Computed values

Ir(111) + 1.3 O/nm² (adsorbed on the bare surface), periodic surface cell, 0.76 nm² in area | rev-vdW-DF2//r2SCAN+rVV10 (remark: r2SCAN+rVV10 missed its lab check on level shifts) | work function: 5.84 eV | change in work function from the unmodified surface: 0.07 eV
PdSi [Pnma], free-standing 1.23 nm thick (001) film, 16 atomic layers, both faces Si-terminated and cut 0.73 Å above the next Pd layer | RPBE on rescaled r2SCAN geometries (remark: this method missed its lab check on elements' work functions) | work function: 4.50 eV
Br-covered ZrN(100) at a coverage of 7.2 Br atoms/nm², starting from the clean surface, periodic surface cell, 0.84 nm² in area | rev-vdW-DF2//r2SCAN+rVV10 | work function: 5.56 eV | change in work function from the unmodified surface: 2.84 eV
OsSi (osmium monosilicide) [#221], isolated [110] nanowire with a diameter of 0.79 nm, made, 16 atoms per unit cell, composition Os₈Si₈ | r2SCAN (remark: this method missed its lab check on elements' work functions; magnetic here, unlike the bulk, perhaps spuriously) | work function: 4.62 eV
Al(CH₃)/NiAl(100) adlayer system with Al termination, slab area 1.0 × 10⁻¹⁴ cm² per cell | rev-vdW-DF2 | work function (9.0 per nm²): 4.34 eV | mean Bader charge per adsorbate (9.0 per nm²): 0.02 e | work function (10.0 per nm²): 4.25 eV | mean Bader charge per adsorbate (10.0 per nm²): -0.01 e
Al₃Hf [#139], isolated [001] nanowire with a diameter of 0.94 nm, made, tI8 D0₂₂ lattice, 36 atoms per period along the axis, as Al₂₇Hf₉ | r2SCAN (remark: this method missed its lab check on elements' work functions; partly reconstructed from the ideal cut; a lower structure may have been missed) | work function: 4.12 eV
surface-bound SiF on the (100) facet of rhodium, slab area 1.16 × 10⁻¹⁴ cm² per cell | rev-vdW-DF2 | work function (10.3 per nm²): 6.67 eV | mean Bader charge per adsorbate (10.3 per nm²): 0.86 e | work function (11.2 per nm²): 6.63 eV | mean Bader charge per adsorbate (11.2 per nm²): 0.88 e | work function (12.0 per nm²): 6.56 eV | mean Bader charge per adsorbate (12.0 per nm²): 0.90 e
CH₃C/Ni₂Al₃(10-11) adlayer system with Al termination, slab area 1.21 × 10⁻¹⁴ cm² per cell | rev-vdW-DF2 (remark: the surface itself rearranges; a forced packing, past saturation) | work function (9.9 per nm²): 3.98 eV | mean Bader charge per adsorbate (9.9 per nm²): -1.98 e
CuAl₂ (copper dialuminide) [#140], unsupported (100) film with a thickness of 1.1 nm, made, 11-layer slab, Al-terminated on both sides, outermost Al–Al interlayer spacing 1.09 Å before relaxation, ordered O adlayer on the top surface at 3.5 atoms/nm² | RPBE on rescaled r2SCAN geometries (remark: this method missed its lab check on elements' work functions; partly reconstructed from the ideal cut) | work function (mean of the top and bottom faces): 4.31 eV
ScAl [Pm-3m], free-standing 1.91 nm thick (110) film, 8 atomic layers | PBEsol on rescaled r2SCAN geometries (remark: this method missed its lab check on elements' work functions) | work function: 3.66 eV
TiSi₂(C54)(001), rearranged from the bare surface, at 11.5 adsorbed I per nm², periodic surface cell, 1.57 nm² in area | r2SCAN+rVV10 (remark: a rebuilt layer, which a real surface needn't reach) | work function: 5.25 eV | change in work function from the unmodified surface: 0.75 eV
Ni (nickel) [#225], isolated [110] nanowire with a diameter of 0.99 nm, made, 18 atoms in one repeat length | RPBE on rescaled PBEsol geometries (remark: this method missed its lab check on elements' work functions) | work function: 4.52 eV